Simulation summary

Q: What does PBEsol give for orthorhombic AgNaSc2Se3Te (Pmmm) (remark: doubtful: the cell and its end members may not have kept one structure)?
A: The ΔH_mix relative to NaAgSc2Te4 (P4/mmm) and NaAgSc2Se4 (P4/mmm) is 25.55 meV atom⁻¹.